Computed values

* BF2Cl⁺ → Cl⁺ + BF2 in the gas phase: ωB97M-V//ωB97X-D3(BJ) (remark: not checked against measurements) reaction energy for dissociation at 0 K 5.85 eV
* dissociation of CrOBr3⁻ into CrOBr2⁻ and Br in the gas phase: ωB97M-V//ωB97X-D3(BJ) (remark: not checked against measurements; unsure, as CCSD(T) disagrees) reaction energy for dissociation at 0 K 2.81 eV
* OH⁺ formation by elimination of neutral SO from gas-phase SO(OH)⁺: ωB97M-V//ωB97X-D3(BJ) (remark: not checked against measurements) reaction energy for dissociation at 0 K 7.15 eV
* gas-phase dissociation InH(OEt)⁻ → In(OEt) + H⁻: ωB97M-V//ωB97X-D3(BJ) (remark: not checked against measurements) reaction energy for dissociation at 0 K 2.02 eV
* gas-phase dissociation CHF=CH⁺ (rearranged) → CHFC + H⁺, parent molecule: 2-fluorovinyl radical: ωB97M-V//ωB97X-D3(BJ) (remark: not checked against measurements) reaction energy for dissociation at 0 K 8.87 eV
* the gas-phase dissociation Si(nBu)Cl3⁻ → Si(nBu)Cl2⁻ + Cl: ωB97M-V//ωB97X-D3(BJ) (remark: not checked against measurements) reaction energy for dissociation at 0 K 2.82 eV
* loss of neutral SiH3 from Si(SiH3)3⁻ to form Si(SiH3)2⁻ in the gas phase: ωB97M-V//ωB97X-D3(BJ) (remark: not checked against measurements) reaction energy for dissociation at 0 K 3.13 eV
* the gas-phase dissociation As(vinyl)⁺ → As + C2H3⁺: ωB97M-V//ωB97X-D3(BJ) (remark: not checked against measurements) reaction energy for dissociation at 0 K 3.14 eV